First-principles data

Ag4ZnCdAl2Te8 (C2) / rMS-RPBEl (remark: doubtful: it includes the strain energy of another functional's geometry) / energy of mixing ΔE_mix (reference states: Ag₂ZnAlTe₄ and Ag₂CdAlTe₄, both in space group I-4) 1.473 meV per atom